When L10 ZnNi (P4/mmm) ((001) in-plane biaxial strain of +3%) is calculated with PET-MAD-S 1.6 (machine-learned potential), the energy relative to the unstrained cell is 4.162 meV/atom and the mean in-plane stress, positive in tension is 1.403 GPa.
We ran MEAM (force field) on Cu₂Co₃ (C2/m) (+1.6% biaxial (100) strain at constant perpendicular cell length) and found that its energy relative to the unstrained cell is 5.122 meV/atom and its mean in-plane stress, positive in tension is 3.985 GPa.
We ran DFT (LDA) on a two-dimensional (2D) nanosheet of platinum diselenide (uniaxial ΔL/L0 = +4% along the in-plane direction orthogonal to a shortest lattice vector) and found that its energy relative to the unstrained cell is 12.81 meV/atom and its uniaxial stress, positive in tension is 2.642 N/m.
We ran AM05 on strontium hydride fluoride (F4̄3m) ((001) in-plane biaxial strain of +1.5%) and found that its energy relative to the unstrained cell is 2.229 meV/atom and its mean in-plane stress, positive in tension is 1.507 GPa.
We ran MACE-MPA-0 (machine-learned potential) on ZnTe (F-43m) (-0.75% biaxial strain in the (001) plane) and found that its energy relative to the unstrained cell is 0.582 meV/atom and its mean in-plane stress, positive in tension is -0.418 GPa.
We ran SevenNet-l3i5 (machine-learned potential) on Ru₂TaTi (P4/mmm) (+0.5% uniaxial deformation along [001]) and found that its energy relative to the unstrained cell is 0.094 meV/atom and its uniaxial stress, positive in tension is 0.386 GPa.
We ran EAM (force field) on CoFe₃ (R3̄m) (-0.5% uniaxial deformation along [112̄0]) and found that its energy relative to the unstrained cell is 0.053 meV/atom and its uniaxial stress, positive in tension is -0.330 GPa.
We ran PBE+D3(BJ) on ordered TaMoS₂.₅Se₁.₅ (Pm) ([100], [010] shear strain component = +3%) and found that its energy relative to the unstrained cell is 3.833 meV/atom and its shear stress is 2.156 GPa.